Computed values

We ran r²SCAN+rVV10 on Y8Ge3Se3S (R-3m, no. 166) and found that its CIE L* is 67, its CIELAB a* is 2, its colour coordinate b* is 3 and its chroma in the CIE L*a*b* colour space is 3.

We ran r2SCAN meta-GGA on SrGaSn (P-6m2, no. 187) and found that its CIE L* is 73, its CIELAB a* is -11, its colour coordinate b* is 3 and its chroma in the CIE L*a*b* colour space is 12.